DFT results

optB88-vdW run on Sc2HfP2(101) surface (P4/mbm, #127), 12.7 Å thick layer (remark: doubtful: it includes the strain energy of another functional's geometry) finished: surface energy σ = 1.98 J m-2
PBE0-1/3 run on ordered Cd0.25Hg0.75Se0.25S0.75 (R3m, #160) (remark: doubtful: it includes the strain energy of another functional's geometry) finished: energy of mixing ΔE_mix (reference states: CdHg3Se4 and CdHg3S4, both in space group P-43m) = 4.360 meV atom⁻¹
HISS run on SrGa2Al(110) surface (Pnma, #62), 9.1 Å thick layer finished: calculated energy gap = 0.00 eV
r2SCAN+SOC run on W2Rh9Ga (P4/mmm, #123), Ta_W, substitution level 1/8 finished: substitution energy E_sub = -1.41 eV